First-principles data

According to rev-vdW-DF2, the reaction C2H2* → CHC* + H* on Ru(0001) (remark: this method missed its lab check) has an activation barrier from the adsorbed reactant of 0.68 eV and an energy of the transition state relative to the gas-phase reactant of -2.54 eV.

At the optB88-vdW//rev-vdW-DF2 level, the reaction CH3C(O)2CHC(CH2)O* → CH3C(O)2CHC(CH)O* + H* on Mo(110) (remark: the same calculation in rev-vdW-DF2 missed its lab check) shows an activation barrier from the adsorbed reactant of 0.79 eV.